[HSE06@PBE] monoclinic ordered Ge0.75Si0.25O2 (space group P2/m, No. 10): calculated bandgap energy = 3.69 eV
[vdW-DF-C09] orthorhombic VOClBr (space group Imm2, No. 44), isolated sheet, layer number N = 1: ΔEf = -1.78 eV per atom